Simulation summary

TASK run on interfacial N dangling bond backed by three Ga, with F added, in SiO2 on the polar faces of GaN, at a depth of 1.1 Å in GaN, measured from interface 2 between its N face (000-1) and SiO2 (remark: one site in one model; a lower structure may be missing; the passivant doesn't stay bonded at the defect; the defect moves or rebonds away from this site; the same calculation in HSE06 missed its lab check) finished: E(0/-2) − E_V, with E_V of GaN = 1.77 eV
r2SCAN run on nitrogen vacancy with an added hydrogen atom near the interface of Si3N4 deposited on the polar faces of GaN, 5.1 Å into amorphous Si3N4 from interface 1 (Ga face, (0001), of GaN) (remark: one site in one model; one charge is only metastable; the passivant doesn't stay bonded at the defect; includes a wider rearrangement of the stack; its rebonding leaves an atom further out short of a bond; its depth differs with its charge; the same calculation in HSE06 missed its lab check) finished: E(+1/0) − E_V, with E_V of GaN = 2.48 eV
HISS run on an O vacancy with 2 N in place of 2 O beside it near the interface of Al2SiO5 on GaN(0001), 0.8 Å into the amorphous Al2SiO5 from interface 1, the Ga face, (0001), of GaN against Al2SiO5 (remark: one site in one model; involves a charge at which two N have bonded as N2 or its anion; the defect moves or rebonds away from this site; includes a wider rearrangement of the stack; an unsure charge correction; the same calculation in HSE06 missed its lab check) finished: E(+4/+3) − E_V, with E_V of GaN = 1.23 eV